DFT results

Rh₂Si [Pnma] was studied in MS2, where its ΔHf equals -0.67 eV per atom. Rb2Zn3(SeO3)4 [P21/c] was studied in LAK, where its ΔHf equals -1.40 eV per atom. Within revTPSS, palladium iodate (Pd(IO₃)₂) [Pbca] is found to have a ΔHf of -0.24 eV per atom. Within rVV10, Mn5Si3-type Si₃Y₅ is found to have a ΔHf of -0.66 eV per atom.